Computed values

Formula & System & Method & Remark & Isotropic component of the aluminum-27 hyperfine interaction [MHz] & ²⁷Al anisotropic hyperfine constant b (A∥ = a + 2b) [MHz] \\
\hline
2H-aluminum nitride & substitutional Ta impurity at the Al site, charge -1, spin 3/2, about Cs symmetry, nucleus: Al with 4 N at 1.82 to 1.90 Å, 3.21 Å from the atom with the most spin, mean of 2 alike & HSE06 hybrid DFT & sensitive to the k-mesh; the isotropic part lacks core polarization & 20.2 & 0.99 \\